Simulation summary

DFT-r2SCAN run on interstitial hydrogen in the Σ5 (310)[001] symmetrical tilt grain boundary of face-centred cubic Cu, one H atom per 0.20 nm² of boundary, pulled along its normal at 0 K with the lateral lattice held, 40-site bicrystal 3.6 Å across at its narrowest with boundaries 12 Å apart, strain counted from the clean bicrystal's length (remark: not fully relaxed) finished: maximum void radius under 21% tensile strain, atomic radii not subtracted = 2.7 Å, max. lateral slip, neighbouring atoms, 21% strain = 1.6 Å